According to r2SCAN, a Zn atom (bonded to 4 O at 1.92 to 2.13 Å) in amorphous Ga-Zn oxide (Ga:Zn = 1:5) (defect-free, quenched sample 5) (remark: such values missed their lab check; a learned potential made the glass) has a C_Q(⁶⁷Zn) of 29.1 MHz and an asymmetry parameter η of the electric field gradient tensor of 0.64.

According to LAK on r²SCAN geometries, a Zn atom (bonded to 4 O and 1 H; to 4 O without the defect; 2.11 Å from the defect) at interstitial H (charge -1; as H on metal; nearest metals Zn at 1.7 Å, Ga at 1.9 Å, Zn at 2.1 Å, Ga at 2.4 Å and Zn at 2.9 Å) in amorphous In-Ga-Zn oxide (In:Ga:Zn = 1:3:6) (remark: such values missed their lab check; a learned potential made the glass; usually not the lowest form at this charge) has a C_Q(⁶⁷Zn) of -15.9 MHz.

At the LAK on r²SCAN geometries level, a Zn atom (bonded to 5 O; to 4 O without the defect; 2.44 Å from the defect) at interstitial H (charge -1; as a hydroxyl; nearest metals Zn at 2.2 Å, Zn at 2.4 Å, Zn at 2.5 Å, Zn at 2.6 Å and Zn at 2.7 Å) in amorphous Ga-Zn-O with Ga:Zn = 1:2 (remark: such values missed their lab check; a learned potential made the glass; metals trap two of the electrons, and in HSE06 such forms are almost never as stable as charge +1; includes a lasting rearrangement of the glass) shows a C_Q(⁶⁷Zn) of 11.3 MHz.

According to HSE06 on r²SCAN geometries, a Zn atom (bonded to 4 O; 3.50 Å from the defect) at interstitial H (charge -1; as H on metal; nearest metals Zn at 1.6 Å, Zn at 2.0 Å, Zn at 3.2 Å, Ga at 3.2 Å and Zn at 3.5 Å) in amorphous Ga-Zn-O with Ga:Zn = 1:1 (remark: such values missed their lab check; a learned potential made the glass; usually not the lowest form at this charge) has a C_Q(⁶⁷Zn) of 29.8 MHz.

According to r2SCAN, a Zn atom (bonded to 4 O at 1.89 to 2.12 Å) in amorphous In-Zn-O with In:Zn = 1:2 (defect-free, quenched sample 5) (remark: such values missed their lab check; a learned potential made the glass) has a C_Q(⁶⁷Zn) of -14.3 MHz and an asymmetry parameter η of the electric field gradient tensor of 0.47.

According to r2SCAN, a Zn atom (bonded to 4 O; 2.74 Å from the defect) at interstitial H (charge +1; as a hydroxyl; nearest metals Zn at 2.2 Å, Zn at 2.4 Å, Zn at 2.4 Å, Zn at 2.7 Å and In at 2.7 Å) in amorphous In-Zn-O with In:Zn = 1:5 (remark: such values missed their lab check; a learned potential made the glass; includes a lasting rearrangement of the glass) has a C_Q(⁶⁷Zn) of 10.5 MHz and an asymmetry parameter η of the electric field gradient tensor of 0.74.

According to LAK on r²SCAN geometries, a Zn atom (bonded to 4 O; 3.62 Å from the defect) at an O vacancy with one H 3.4 Å away (charge -1; as H on metal; the missing O was bonded to 3 In and 1 Zn; the metals nearest to the vacant site are In at 1.7 Å, Zn at 2.0 Å, Zn at 2.2 Å, Zn at 2.7 Å and Zn at 3.0 Å) in amorphous In-Zn-O with In:Zn = 1:3 (remark: such values missed their lab check; a learned potential made the glass; it may ionize in a larger cell; metals trap two of the electrons, and in HSE06 such forms are almost never as stable as charge +1) has a C_Q(⁶⁷Zn) of 13.4 MHz.

At the r2SCAN level, a Zn atom (bonded to 4 O; 3.45 Å from the defect) at interstitial H (charge +1; as a hydroxyl; nearest metals Ga at 2.3 Å, Zn at 2.5 Å, Zn at 2.5 Å, Ga at 2.9 Å and Ga at 3.1 Å) in amorphous Ga-Zn-O with Ga:Zn = 2:1 (remark: such values missed their lab check; a learned potential made the glass) shows a C_Q(⁶⁷Zn) of 5.6 MHz and an asymmetry parameter η of the electric field gradient tensor of 0.73.

At the r2SCAN level, a Zn atom (bonded to 3 O; to 4 O without the defect; 1.94 Å from the defect) at an O vacancy with one H 2.0 Å away (charge -1; as H on metal; the missing O was bonded to 1 In and 3 Zn; the metals nearest to the vacant site are In at 1.6 Å, Zn at 1.9 Å, Zn at 2.1 Å, Zn at 2.6 Å and Zn at 3.3 Å) in amorphous In-Zn-O with In:Zn = 1:1 (remark: such values missed their lab check; a learned potential made the glass; it may ionize in a larger cell; metals trap two of the electrons, and in HSE06 such forms are almost never as stable as charge +1) shows a C_Q(⁶⁷Zn) of -30.1 MHz and an asymmetry parameter η of the electric field gradient tensor of 0.83.